{"compound": "reaction Rh(EtCp)(chd)* → Rh(cyclo[CH2CHCHCHCHCH])(EtCp)* + H* on Rh(111) precovered with 10.2 H per nm²", "system": "1.57 nm² cell, chd: 1,3-cyclohexadiene", "method": "r2SCAN+rVV10//rev-vdW-DF2", "remark": "the same calculation in rev-vdW-DF2 missed its lab check on clean surfaces' barriers; any barrier to entering the layer is left out; the slab's lower magnetic state isn't used", "energy of the transition state relative to the gas-phase reactant [eV]": -0.94}
{"compound": "clean (-111) face of HfO2 in the monoclinic phase", "system": "Si atom (bonded to 3 H and Si) of intact adsorbed Si2H6, adsorbed at an areal density of 0.76/nm²", "method": "HSE06 ΔSCF on r2SCAN+rVV10 geometries", "remark": "not checked against measurements; at best metastable, as a reacted form is lower", "core-level Si 2p3/2 binding-energy shift (relative to Si bonded to 3 H and Si in gaseous Si2H6) [eV]": -1.67}
{"compound": "beta-Ga2O3", "space_group": "C2/m", "system": "Cl on O's site next to Fe on Ga's site, in its lowest form at each charge", "method": "r2SCAN meta-GGA", "remark": "not checked against measurements", "transition level above valence band (+1/0) [eV]": 2.45, "pressure coefficient of the transition level's height above the valence band (+1/0) [meV/GPa]": 13, "pressure coefficient of the transition level's depth below the conduction band (+1/0) [meV/GPa]": 32}
{"compound": "wurtzite AlN", "space_group": "P63mc", "system": "O on N's site next to O on N's site, charge +1, spin 1/2, about Cs symmetry, nucleus: Al with 2 N at 1.88 to 1.91 Å and 2 O at 1.99 to 2.00 Å, with the most spin", "method": "HSE06 hybrid DFT", "remark": "this charge is never the stable one; the isotropic part lacks core polarization", "principal ²⁷Al hyperfine value (smallest in size) [MHz]": 409, "principal ²⁷Al hyperfine value (middle in size) [MHz]": 412, "principal ²⁷Al hyperfine value (largest in size) [MHz]": 475}
{"compound": "alpha-Al2O3", "system": "carbon–carbon complex (C_{Al}–C_{Al}), charge +3, spin 1/2, about C1 symmetry, nucleus: Al with 6 O at 1.81 to 2.19 Å, 1.9 Å from the atom with the most spin", "method": "DD-PBE0 on HSE06 geometries", "quadrupole coupling eQVzz/h of ²⁷Al [MHz]": -5.59, "net spin on the atom (in its Voronoi cell) [electrons]": -0.004}
{"compound": "rocksalt MgO", "system": "vacancy–nitrogen complex (V_{O}–N_{O}), charge 0, spin 1/2, about C2v symmetry, nucleus: O with 6 Mg at 2.06 to 2.14 Å, 3.68 Å from the atom with the most spin, mean of 4 alike", "method": "r2SCAN on HSE06 geometries", "remark": "in a test radical the isotropic part was over 25% off the all-electron value", "isotropic ¹⁷O hyperfine coupling a [MHz]": -8.10, "axial ¹⁷O hyperfine coupling b (A∥ = a + 2b) [MHz]": -2.20}
{"compound": "bare Ta(110) surface", "system": "ordered monolayer of the phosphonic acid C11H25O4P (R-PO(OH)2 → RPO3H* + ½ H2, R = 11-hydroxyundecyl), grafting density 5.21 molecules/nm², 2 per simulation cell", "method": "rev-vdW-DF2", "number of gauche bonds in the tails [per cell]": 0, "mean number of bonds to the surface [per molecule]": 2.5, "mean bond length from the molecule's O to the surface's Ta [Å]": 2.23}
{"compound": "hydroxylated monoclinic ZrO2(-111), with 4.5 bridging OH per nm²", "system": "surface O atom (bonded to H and Zr; accepting an H bond from O; 0.4 Å above the adsorbate-free surface's top heavy atom) beside intact adsorbed 1,3-dimethylimidazol-2-ylidene, coverage 0.75 per nm²", "method": "r2SCAN on r2SCAN+rVV10 geometries", "remark": "a bond of the surface opens", "Bader charge of O (ground state) [e]": -1.27, "Bader charge of O (with the core hole, counting its charge) [e]": -0.78}
{"compound": "a-InGaZnO4 (cooling rate 270 K/ps)", "system": "H atom (neighbours Ga at 1.76 Å (which has 5 O), In at 2.02 Å (5 O); nearest O at 2.46 and 2.56 Å) at an O vacancy with one H 3.6 Å away (charge -1; as H on metal; the missing O was bonded to 2 In and 1 Ga; the metals nearest to the vacant site are Zn at 1.5 Å, In at 1.9 Å, Zn at 2.1 Å, Zn at 2.6 Å and Ga at 3.0 Å)", "method": "LAK on r2SCAN geometries", "remark": "such values missed their lab check, which had only other elements; a learned potential made the glass; metals trap two of the electrons, and in HSE06 such forms are almost never as stable as charge +1; includes a lasting rearrangement of the glass", "quadrupole coupling C_Q of ²H [MHz]": 0.062, "field-gradient asymmetry η": 0.03}
{"compound": "a bilayer of MoSiGeN4 (N-Si-N-Mo-N-Ge-N from the bottom) midway between AbBcBbA BaAcAaB and AbBcBbA CbBaBbC stacking", "system": "sites lettered from the bottom, anions in capitals", "method": "rev-vdW-DF2", "remark": "not checked against measurements", "energy relative to AbBcBbA BaAcAaB stacking [meV per unit cell]": 32.84, "interlayer spacing between the facing atomic planes [Å]": 3.038, "electrostatic potential step (vacuum above minus below) [mV]": -1063.9}
{"compound": "near-interface O interstitial in HfO2/Ge(001)", "system": "5.9 Å into the amorphous HfO2 from interface 1, the upper (001) face of Ge against HfO2, bonded to 3 Hf + 1 O at charge 0, bonded to 3 Hf at charge -2, Fermi level at the VBM of Ge, against O2 molecules", "method": "HSE06 hybrid DFT", "remark": "one site in one model; not checked against measurements", "formation energy (charge 0) [eV]": 0.88, "formation energy (charge -1) [eV]": 1.62}
{"compound": "amorphous indium-gallium oxide (1:1 In:Ga)", "system": "Ga atom (bonded to 5 O; 2.45 Å from the defect) at interstitial H (charge +1; as a hydroxyl; nearest metals Ga at 2.3 Å, Ga at 2.5 Å, In at 2.7 Å, In at 2.8 Å and Ga at 3.3 Å)", "method": "r2SCAN meta-GGA", "remark": "such values missed their lab check; a learned potential made the glass; includes a lasting rearrangement of the glass; the sign means little, as η is near 1", "quadrupole coupling C_Q of ⁷¹Ga [MHz]": 17.6, "field-gradient asymmetry η": 0.91}
{"compound": "reaction SiClF3* → SiF3* + Cl* on Si-terminated ZrSi2(021) (axes c < a < b)", "method": "harmonic transition-state theory on r2SCAN+rVV10//rev-vdW-DF2", "remark": "the same calculation in rev-vdW-DF2 missed its lab check on barriers; DFT didn't follow the whole path", "log10 of the forward rate constant in s⁻¹ (200 °C)": 5.0, "log10 of the forward rate constant in s⁻¹ (300 °C)": 6.1, "log10 of the forward rate constant in s⁻¹ (400 °C)": 6.9, "log10 of the backward rate constant in s⁻¹ (300 °C, per site at unit coverages)": -7.3, "log10 of the reaction probability per collision from the gas (300 °C)": -7.4}
{"compound": "amorphous Ga-Zn oxide (Ga:Zn = 1:2)", "system": "Zn atom (bonded to 5 O; 3.78 Å from the defect) at interstitial H (charge -1; as a hydroxyl; nearest metals Ga at 2.3 Å, Zn at 2.4 Å, Ga at 2.6 Å, Ga at 2.7 Å and Zn at 2.8 Å)", "method": "LAK on r2SCAN geometries", "remark": "such values missed their lab check; a learned potential made the glass; it may ionize in a larger cell; metals trap two of the electrons, and in HSE06 such forms are almost never as stable as charge +1", "quadrupole coupling C_Q of ⁶⁷Zn [MHz]": 13.7}
{"compound": "gaseous SnH2(thf)", "system": "name: dihydrido(tetrahydrofuran)tin", "method": "binary-encounter-Bethe (BEB) theory on G0W0 levels//ωB97X-D3(BJ)", "remark": "not checked against measurements", "total electron-impact ionization cross section at 50 eV [Å²]": 17.6, "total electron-impact ionization cross section at 70 eV [Å²]": 18.1, "total electron-impact ionization cross section at 100 eV [Å²]": 17.2, "total electron-impact ionization cross section at 200 eV [Å²]": 13.3, "total electron-impact ionization cross section at 500 eV [Å²]": 7.64, "total electron-impact ionization cross section at 1000 eV [Å²]": 4.60}
{"compound": "C", "space_group": "Fd-3m", "system": "decohesion between adjacent (310) planes, cleaved through an atomic plane, its atoms divided between the two surfaces", "method": "r2SCAN meta-GGA", "remark": "this cut was chosen for its relaxed work, and a flat one may break fewer bonds; on a k-mesh that may miss the band edges", "computed band gap (at a rigid opening of 1.05 Å) [eV]": 0.00, "computed band gap (at a rigid opening of 1.4 Å) [eV]": 0.04, "computed band gap (at a rigid opening of 1.9 Å) [eV]": 0.77, "computed band gap (at a rigid opening of 2.6 Å) [eV]": 1.20, "computed band gap (at a rigid opening of 3.6 Å) [eV]": 1.33}
{"compound": "clean Ge(100)-p(2×2) buckled-dimer surface after addition of 0.8 O atoms per nm²", "system": "recoil ejection of O from the surface, 7.036 eV O recoil perpendicular to and away from the surface, outermost site, 2 O–Ge surface bonds, cell area 1.28 nm², 0 K, one run", "method": "r2SCAN molecular dynamics", "kinetic energy of the O along the normal (at 5.98 fs) [eV]": 6.03, "kinetic energy of the O along the normal (at 12.84 fs) [eV]": 3.90, "kinetic energy of the O along the normal (at 20.2 fs) [eV]": 2.15, "kinetic energy of the O along the normal (at 32.3 fs) [eV]": 1.24, "kinetic energy of the O along the normal (at 47.17 fs) [eV]": 0.85, "kinetic energy of the O along the normal (at 64.37 fs) [eV]": 0.61}
{"compound": "uncovered (10-10) surface of hexagonal wurtzite-type ZnO", "system": "ordered monolayer of the carboxylic acid C8H8O2 (R-COOH → RCOO* + H*, R = benzyl, H* on a surface anion), grafting density 2.39 molecules/nm², 2 per simulation cell", "method": "BEEF-vdW on rev-vdW-DF2 geometries", "remark": "not checked against measurements", "reaction energy per molecule (from the uncoated surface and the gas, negative if favourable) [eV]": -2.49}
{"compound": "β-Si3N4(0001) slab terminated by 6.0 NH2 and 6.0 NH per square nanometer of surface", "system": "Ta atom (in a molecule with no bond to the surface; bonded to 4 N) of intact adsorbed Ta(NtBu)(NEt2)3, adsorbed at an areal density of 0.67/nm²", "method": "HSE06 ΔSCF on r2SCAN+rVV10 geometries", "remark": "its lab check passed, but had no case like this; its calibration, in a metal, may not carry over; less sure for a transition metal in a compound", "core-level Ta 4f7/2 binding energy (from the vacuum level of the adsorbate-free surface, calibrated to one measured line) [eV]": 28.15}
{"compound": "Al diffusion along the Σ = 5 symmetrical [001] tilt boundary on the (310) plane in body-centred cubic Mo", "method": "RPBE", "remark": "the same calculation in r2SCAN missed its lab check", "segregation energy from its most stable site in bulk Mo (negative if bound) [eV]": -0.12}
{"compound": "amorphous gallium-zinc oxide (5:1 Ga:Zn)", "system": "Ga atom (neighbours O at 1.88, 1.93, 2.04 and 2.19 Å; H at 1.71 Å; nearest metal Ga at 2.67 Å; 1.71 Å from the defect) at an O vacancy holding one H (charge 0; as H on metal; the missing O was bonded to 2 Ga and 1 Zn; nearest metals Ga at 1.8 Å, Zn at 2.0 Å, Ga at 2.2 Å, Ga at 2.6 Å and Ga at 2.8 Å)", "method": "LAK on r2SCAN geometries", "remark": "not checked against measurements; a learned potential made the glass; it may ionize in a larger cell; the isotropic part lacks core polarization; this form is never the stable one in HSE06", "isotropic ⁶⁹Ga hyperfine coupling [MHz]": 371, "principal ⁶⁹Ga hyperfine value (smallest in size) [MHz]": 347, "principal ⁶⁹Ga hyperfine value (middle in size) [MHz]": 348, "principal ⁶⁹Ga hyperfine value (largest in size) [MHz]": 419}
{"compound": "N vacancy plus S close to the interface between Si3N4 and a polar face of GaN", "system": "1.4 Å into the GaN from its (0001) gallium-face interface with Si3N4 (interface 1)", "method": "r2SCAN meta-GGA", "remark": "one site in one model; not checked against measurements", "binding energy (positive if bound) relative to a free S atom (charge +1 before and after) [eV]": 4.77, "binding energy (positive if bound) relative to a free S atom (Fermi level at the VBM of GaN) [eV]": 4.77, "binding energy (positive if bound) relative to a free S atom (Fermi level at mid-gap of GaN) [eV]": 4.77, "binding energy (positive if bound) relative to a free S atom (Fermi level at the CBM of GaN) [eV]": 4.76}
{"compound": "reaction SiIOC(CH3)(CHC(CH3)(O))* → acac* + SiI* on Ni/Si-terminated NiSi(010) (axes b < a < c)", "system": "acac: acetylacetonate", "method": "RPBE//rev-vdW-DF2", "activation barrier from the adsorbed reactant [eV]": 0.01}
{"compound": "freestanding Hf0.5Zr0.5O2 membrane with (011) faces and 8 cation layers, derived from the polar oIII polymorph (Pca2_1)", "system": "polar c axis, alternating Hf and Zr planes, 1×2 supercell, 3 F⁻ adsorbed on the positive surface and 3 O replaced by F on the negative surface per 75 Å² cell", "method": "LDA on r2SCAN+rVV10 geometries", "remark": "not checked against measurements; includes the effect of the field from its faces' net charge; the bare film is only metastable; it may have no barrier to the lower form; only metastable", "energy change from the bare film (per pair of charges put on the faces, taking up HF and giving off H2O, negative if favorable) [eV]": -3.287}